PBEsol predicts that neutral antisite Ti on the Si sublattice ($\mathrm{Ti_{Si}}$) in titanium monosilicide (Cmmm, orthorhombic) (32-atom host supercell) has a mean outward relaxation of the nearest neighbours around the defect of 0.003 Å and a greatest distance moved by any host atom of 0.080 Å.

PET-OMat-S (machine-learned potential) predicts that a neutral Li vacancy defect ($\mathrm{Vac_{Li}}$) (8-fold site) in GaLi$_{2}$ (Cmcm, orthorhombic) (36-atom simulation cell, Ga-rich chemical potentials) has an energy of formation of 0.19 eV.

PBEsol gives a neutral Al vacancy defect ($\mathrm{Vac_{Al}}$) (site 5 of 5) in Al$_{9}$NbTi$_{2}$ (C2/m, monoclinic) (supercell size: 36 atoms, reference: pure elements) an energy of formation of 2.75 eV.

PBE gives the (010) surface plane of BiSb$_{3}$Se$_{3}$Te$_{3}$ (Cm, monoclinic) (film thickness 4.2 Å) a calculated direct gap E$_{g}$,dir of 1.617 eV.